Task: estimate the PBE+D3(BJ) result for B<sub>2</sub>NP (No. 35) (at 4.5 GPa).
Answer: longest P bond length in the first coordination shell 1.843 Å and volume change -10.94 %

Task: estimate the PET-OMAD-S (machine-learned potential) result for W3MoO12 (Pmm2) (+0.8% uniaxial strain along [010]).
Answer: cell volume per atom 14 Å³ per atom

Task: estimate the DFT-PBE result for Ge3Si13 (Cm).
Answer: electron band mass 0.27 m0

Task: estimate the DFT-r2SCAN result for Nb<sub>4</sub>SiW (No. 124).
Answer: DOS within ~0.4 eV of E<sub>F</sub> 0.974 states/eV per atom